Calculated properties

monoclinic S4 V1 Zr1 [Pc]; HSE03; maximum site-projected spin moment 1.462 Bohr magnetons
Mg2MnI6 [P-31m], sheet, 2 layers; rVV10; maximum site-projected spin moment 4.514 Bohr magnetons
monoclinic Cd4 N1 O15 Sn8 Zn4 [Cm]; rev-vdW-DF2+U (remark: doubtful); maximum site-projected spin moment 0.001 Bohr magnetons
monoclinic Ac2 Mn1 Ni1 O6 [C2/m]; vdW-DF2; maximum site-projected spin moment 2.819 Bohr magnetons